DFT results

Calculations on O-site C paired with Hf-site La (CO–LaHf) in monoclinic hafnia (O site in a shell of 4 Hf, mean radius 2.20 Å, charge states -2 and -3 with net moments of 1 μB and 0 μB respectively, the -3 state being metastable) with HSE06 (remark: the pair isn't bound at some charges; the host also self-traps holes; such energies were too low in their lab check) yield a vertical emission energy for radiative hole capture at charge state -3 of 3.00 eV and a vertical absorption energy for exciting a valence band electron to the defect at charge -2 of 4.88 eV.

Calculations on Ti-site Zn (ZnTi) in anatase titania [I4₁/amd, no. 141] (spin magnetic moments of 1 and 0 μB in charge states +1 and 0, respectively) with DD-r²SCAN (remark: the same atoms are lower as another defect; such values missed their lab check) yield a classical (Franck-Condon) emission energy for radiative electron capture at charge +1 of 1.34 eV.

Calculations on Mg on Si's site next to interstitial C in 4H-SiC [P63mc] (on the quasi-cubic site of Si, net spin 1 μB at charge -1 and 0 μB at charge -2) with HSE06 (remark: such energies were too low in their lab check) yield a classical (Franck-Condon) emission energy for radiative electron capture at charge -1 of 0.13 eV, a vertical photoionisation energy for electron release from charge state -2 of 1.14 eV, a vertical emission energy for radiative hole capture at charge state -2 of 2.00 eV and a vertical absorption energy for exciting a valence band electron to the defect at charge -1 of 3.01 eV.

Calculations on Al-site Au (AuAl) in wurtzite aluminum nitride (spin magnetic moments of 3 and 2 μB in charge states +1 and 0, respectively) with HSE06 (remark: such energies were too low in their lab check) yield a classical (Franck-Condon) emission energy for radiative electron capture at charge +1 of 3.89 eV, a vertical photoionisation energy for electron release from charge state 0 of 4.95 eV, a vertical emission energy for radiative hole capture at charge state 0 of 0.64 eV and a vertical absorption energy for exciting a valence band electron to the defect at charge +1 of 1.70 eV.

With r²SCAN, we obtain for Pt on Zr's site in monoclinic ZrO2 [P21/c] (net spin 1 μB at charge -3 and 0 μB at charge -4, in a metastable form at charge -4) (remark: one charge is never the lowest (negative U); it has rearranged away from the named sites; the host also self-traps holes; such energies were too low in their lab check) a vertical emission energy for radiative hole capture at charge state -4 of 2.34 eV.

Calculations on Hf-site Ta (TaHf) in HfZrO₄ (HZO) [Pc, no. 7] (spin magnetic moments of 0 and 1 μB in charge states -3 and -4, respectively) with DD-r²SCAN (remark: the host also self-traps holes; such values missed their lab check) yield a vertical emission energy for radiative hole capture at charge state -4 of 4.59 eV.